{"formula": "tantalum nitride", "sg": "P-62m", "case": "S_i, S kicks out one N and occupies its site, H2S and H2 partial pressures of 1 bar each, neglecting compound formation", "xc": "r2SCAN+rVV10 on rescaled r2SCAN geometries", "remark": "not checked against measurements; the small cell strains the interstitial, raising its energy", "log10 of the sulfur solubility (atoms per host atom) at 100 °C": -63.4, "log10 of the sulfur solubility (atoms per host atom) at 400 °C": -36.3, "log10 of the sulfur solubility (atoms per host atom) at 800 °C": -23.6}